optPBE-vdW run on Pt4Ag intermetallic (R-3m), (10-11) surface plane, 9.5-Å-thick slab (remark: doubtful: it includes the strain energy of another functional's geometry) finished: surface formation energy = 1.7 J/m²